DFT results

HSE06+D3 run on Th₃Ni₃Sb₄ [I4̄3d] finished: calculated smallest direct band-gap energy Eg,dir = 1.25 eV, crystallographic density Dx = 10.81 g cm⁻³, E_compound − E_competing phases = -223 meV atom⁻¹
PBE0 run on Zr₇W(P₂O₇)₈ [P1̄] finished: cell volume per atom = 14.9 Å³ per atom
r²SCAN run on WRu₃ [P6₃/mmc], chromium dissolved at low concentration finished: E_sol(Cr_W) = 0.59 eV, enthalpy of solution of Cr substituting for W at the solubility limit = 0.59 eV, ΔV per Cr-for-W substitution = -2.5 Å^3, Cr–vacancy binding energy for Cr on the W site = 0.07 eV
r2SCAN+rVV10 run on Tl₂ZnF₄ [I4/mmm] finished: cell volume per atom = 16.3 Å³ per atom
r2SCAN+rVV10 run on Ti₂Re [P3̄m1] finished: cell volume per atom = 15.5 Å³ per atom
HSE run on Mg₂Mo₃O₈ [P6₃mc] finished: magnetic moment per atom = 0.00 μB/atom
r²SCAN run on (310)-oriented LaMg₄Cu₂ surface [P4₂/mnm] finished: work function = 3.40 eV
r²SCAN run on bcc Fe [Im-3m], (111) surface finished: work function = 3.77 eV; vs experiment: work function = 4.81 eV (bcc, single crystal, (111) face, photoemission)